Simulation summary

Formula & Symmetry & System & Theory & Remark & Result \\
\hline
InLa$_3$Te$_6$ & No. 18 & - & r²SCAN+rVV10 & - & shear modulus 24 GPa; tensile modulus 62 GPa \\
PdRhSn & No. 62 & - & r²SCAN & - & e-ph-limited resistivity at 300 K, minimised over current direction 22.37 μΩ-cm \\
Cs4O & I41/amd & (332) surface & r²SCAN+rVV10 & perhaps lowered by a distortion & surface energy γ 0.07 J/m^2 \\
BaBi$_2$OSc$_2$ & No. 123 & (103) facet & r²SCAN+rVV10 & - & surface energy γ 0.81 J/m^2 \\
As$_3$CaCu$_4$ & No. 123 & - & r²SCAN & - & volume per atom 16.7 A^3/atom \\
CaSe$_4$Y$_3$ & No. 65 & - & r²SCAN+rVV10 & - & theoretical E$_g$ 0.00 eV \\
In$_2$O$_{49}$P$_{12}$Si$_2$Ti$_6$ & No. 148 & - & r²SCAN & - & net spin moment 0.00 μ_B/atom \\
Cu$_3$ScSe$_3$ & No. 148 & - & DD-RSH-CAM with spin-orbit coupling & - & theoretical excess of the smallest direct bandgap over the fundamental bandgap at the DD-RSH-CAM level 0.22 eV \\
weberite-type Gd$_3$NbO$_7$ & No. 63 & - & r²SCAN & - & volume per atom 13.7 A^3/atom \\
Pd$_7$Te & No. 225 & (100) facet & r²SCAN & - & surface energy γ 1.33 J/m^2 \\
AsOSbSr$_4$ & No. 129 & - & HSE & - & theoretical E$_g$^dir 1.69 eV \\
LaHf2F11 & Ibam & - & r²SCAN+rVV10 & - & E$_{form}$ -4.21 eV per atom \\
Heusler GaRu$_2$V & - & - & r²SCAN & - & product λ⟨ω²⟩ of EPC constant and mean square phonon frequency in r2SCAN, with any SOC correction 56 meV²; ω$_{log}$ 22.3 meV \\
InAs2Te & P4/mmm & (100) surface & r²SCAN+rVV10 & perhaps lowered by a distortion & surface energy γ 0.19 J/m^2 \\
Co7Ni3 & Amm2 & wavelength: 555, thickness: 10 & PBEsol, from the optical spectrum & - & plasma frequency of the Drude term 5.99 eV \\
InRh$_3$Sc$_2$ & No. 164 & - & r²SCAN & - & net spin moment 0.00 μ_B/atom \\
MgGa2H2F6 & P-3m1 & - & HSE & - & theoretical E$_g$ 7.66 eV \\
AlIn$_2$N$_3$ & No. 36 & - & GGA-PBEsol & - & mass per unit volume 6.10 g/cm3 \\
orthorhombic SrSnO3 & Pnma & - & an optimally tuned hybrid (PBE-based) & - & SR exact-exchange weight from optimal tuning 25.3 %; spread Ω of the Wannier function used in the optimal tuning 1.14 Å² \\
Al$_2$O$_8$Sr$_4$ & No. 1 & - & r²SCAN & - & shear modulus 31 GPa; tensile modulus 81 GPa \\
Mg$_2$O$_8$Ti$_3$ & No. 186 & - & DD-r²SCANH & - & theoretical E$_g$ 5.15 eV \\
O$_3$SrZn$_2$ & No. 36 & - & a learned potential, harmonic, on a structure that the potential relaxed and DFT didn't & - & lowest Γ-point optical phonon frequency from a machine-learned potential (negative if imaginary) 87 cm⁻¹; ML-potential frequency of the top Gamma-point phonon excluding the LO shift 589 cm⁻¹; lowest cell-doubling zone-boundary phonon frequency (MLIP, imaginary modes shown as negative) 17 cm⁻¹; wavenumber of the largest imaginary mode from a machine-learned force field (written as negative, 0 if absent) 0 cm⁻¹; MLIP maximum phonon frequency 612 cm⁻¹; average vibrational frequency calculated with a machine-learned force field 298 cm⁻¹ \\
popovite (As$_2$Cu$_5$O$_{10}$) & - & - & derived from displacements and Berry phases for the dielectric response (r²SCAN+U) & - & frequency of the softest polar mode 101 cm⁻¹ \\
InTeBr & P21/c & - & r²SCAN+rVV10 & - & shear modulus 9 GPa; tensile modulus 23 GPa \\
Sr3Ta4O12 & Im-3 & - & Eliashberg theory (on r²SCAN's linear response, with PBEsol's spin-orbit correction) & - & r2SCAN electronic specific heat coefficient γ, including any spin-orbit correction 9.89 mJ/(mol K²); anisotropic Eliashberg Tc with the r2SCAN functional (incl. SOC correction, if any) 0.0 K; λ$_e$-ph 0.21; T$_c$ from the isotropic Eliashberg equations using r2SCAN with any SOC correction applied 0.0 K; product λ⟨ω²⟩ of EPC constant and mean square phonon frequency in r2SCAN, with any SOC correction 512 meV²; ω$_{log}$ 35.0 meV \\
AsPr$_4$S$_3$ & No. 221 & - & r²SCAN & - & mass per unit volume 5.99 g/cm3; formation energy ΔE$_{cp}$ relative to the most competing phases 2 meV/atom; electronic density of states at the Fermi level N(E$_F$) 0.40 per eV per atom \\
Ni$_3$Zn$_9$Zr & No. 12 & (11-1) facet, spin-paired calculation & r²SCAN & - & surface energy γ 1.56 J/m^2 \\
Li5AsS4Br2 & Amm2 & - & r²SCAN with independent particles and HSE06's gap, at 589 nm & - & optical birefringence at λ = 589 nm (provided ħω is below the direct bandgap) 0.070; index of refraction at λ = 589 nm (if hν is below the direct bandgap) 2.10 \\
DyKSe$_4$ & No. 125 & (101) facet & r²SCAN+rVV10 & - & surface energy γ 0.61 J/m^2 \\
Al$_2$GaN$_3$ & No. 8 & - & HSE & - & κ$_L$ along a at 300 K (HSE06, BTE) 110.42 W/(m K); lattice thermal conductivity along the b axis at 300 K from the Boltzmann transport equation with HSE06 155.17 W/(m K); κ$_L$ along c at 300 K (HSE06, phonon BTE) 116.36 W/(m K); Λ$_{50}$ at 300 K (phonon BTE, HSE06) 619.2 nm; κ$_L$,avg (300 K, isotopically pure, BTE, HSE06) 134.71 W/(m K); Γ$_{4ph}$/Γ$_{total}$ of heat-carrying modes (300 K, BTE, HSE06) 1.9 % \\
GeNi$_6$Si & No. 123 & - & r²SCAN & - & mass per unit volume 8.78 g/cm3; formation energy ΔE$_{cp}$ relative to the most competing phases 0 meV/atom; cohesive energy E$_c$ 4.90 eV per atom; electronic density of states at the Fermi level N(E$_F$) 0.52 per eV per atom \\
Mg$_2$Pd$_5$Sb & No. 55 & - & r²SCAN & - & λ⟨ω²⟩ (r2SCAN) 57 meV²; logarithmic average phonon frequency ω$_{log}$ in r2SCAN 11.2 meV; thermodynamic critical field H$_c$ at 0 K 0 mT \\